Within TM, NaPtO6I [P312, #149] is found to have a volume of 13.0 Å³ per atom.

Ba2FeTaO6 [P4/mmm] (-0.8% biaxial strain in the (001) plane) was studied in GAM (remark: not the ground state), where its volume equals 14.0 Å³ per atom.

Mn4SnSe8 [R-3m] (spins ferromagnetic) was studied in DFT (PBEsol), where its volume equals 22.5 Å³ per atom.

MnAg2Sn [Fm-3m, #225] was studied in OFR2, where its volume equals 17.9 Å³ per atom.

MgZn2Bi2 [P-3m1, #164] was studied in DFT (PBEsol), where its volume equals 24.9 Å³ per atom.

HfTiFe3Sb2 [P1] was studied in MACE-MPA-0 (machine-learned potential), where its volume equals 15.7 Å³ per atom.

Within CHGNet 0.3.0 (machine-learned potential), VPt7 [Fm-3m, #225] (external pressure of 4 GPa) is found to have a volume of 15.1 Å³ per atom.

Within hybrid DFT (HSE06), BaRh3Sn2 [P6/mmm] (-1% biaxial strain in the (11-20) plane) is found to have a volume of 20.6 Å³ per atom.

Within DFT (r2SCAN), PtAl2SnO6 [R3, #146] is found to have a volume of 10.4 Å³ per atom.

Within SevenNet-0 (machine-learned potential), Mg3Al2P4 [C2/c, #15] (external pressure of 6 GPa) is found to have a volume of 18.6 Å³ per atom.

CoPdAu2In [P3m1, #156] (ε_[0001] = -2%, uniaxial) was studied in HISS, where its volume equals 18.3 Å³ per atom.

Within hybrid DFT (HSE06), PbB2HfO6 [R-3, #148] is found to have a volume of 12.3 Å³ per atom.